Simulation summary

crystal	space group	case	theory	remark	result
4H-SiC	P63mc	As on Si's site next to interstitial N, 4H polytype, charge +1, C1 symmetry, local vibrational mode: the 4th highest of 4, in a phonon gap	r2SCAN	its lab check passed, but had no case like this	harmonic ¹⁴N → ¹⁵N isotope shift for the defect N atom -3.5 cm-1
zincblende GaAs	-	carbon dopant on an arsenic site neighboring a tin dopant on a gallium site (CAs–SnGa), charge 0, C3v symmetry, local vibrational mode: the 2nd highest of 2, mainly a stretch of Sn-C	r2SCAN	-	change in harmonic wavenumber when the defect's carbon-12 atom is replaced by carbon-13 -20.3 cm-1